DFT results

According to r2SCAN meta-GGA, Zr2CuGe2 (C2/m) has a cell volume per atom of 17.2 Å³/atom.
At the HSE06+D3 level, Y2SeS2 (Immm) shows a calculated minimum vertical gap between the valence and conduction bands of 3.05 eV, a D_calc of 4.05 g/cm3 and an energy relative to the most stable decomposition products of 74 meV per atom.
At the r2SCAN meta-GGA level, Nd3AlGe3 (Cmcm) (spin-orbit: if heavy) shows a r2SCAN electron-phonon resistivity at room temperature in the lowest-resistivity direction, including any SOC correction of 77.91 μΩ-cm, a ratio of worst-direction to best-direction resistivity in r2SCAN, after any SOC correction of 1.36, an electron-phonon resistivity at 77 K in the Ziman approximation of 15.37 μΩ-cm, a d ln ρ_e-ph/dT at room temperature (r2SCAN, SOC-corrected where applicable) of 0.355 % per K, an electron Drude lifetime τ_D at room temperature from r2SCAN, with spin–orbit correction if any of 7.7 fs and a plasma frequency ω_p (r²SCAN, with any spin-orbit correction) of 2.66 eV.
According to r2SCAN+rVV10, stannite Cu2ZnGeTe4 has a −Re(ε)/Im(ε) at a wavelength of 250 nm of 0.00.
According to r2SCAN meta-GGA, Ni4Al3Ge (R3) has a cell volume per atom of 12.1 Å³/atom.
At the phonons alone in r2SCAN, at 300 K level, SrZn5 (P6/mmm) shows an electronic mean free path ℓ at room temperature from r²SCAN, with any spin–orbit coupling correction included of 8.8 nm and a phonon contribution to the electrical resistivity at room temperature at the r2SCAN level, with any spin-orbit coupling (SOC) correction included of 15.17 μΩ-cm.
At the r2SCAN meta-GGA level, CeOs2Si2 (I4/mmm) shows a smallest zone-centre mode Grüneisen parameter γ_i (ω > 50 cm⁻¹) of 0.67, a Grüneisen parameter γ of the highest Γ-point mode of 0.81, a slope of wavenumber versus pressure for the highest mode at the Brillouin zone centre of 2.12 cm⁻¹ per GPa, a highest zone-centre vibrational wavenumber excluding the longitudinal-optical (LO) shift of 400 cm-1, a pressure coefficient of the highest-frequency Raman mode of 2.12 cm⁻¹ per GPa and a B (hydrostatic compression) of 152 GPa.
At the r2SCANh level, CaSnO3 (Pnma) shows an ε(0) of 15.6. In experiments on CaSnO3 (Pnma), the static permittivity is 14 (ceramic).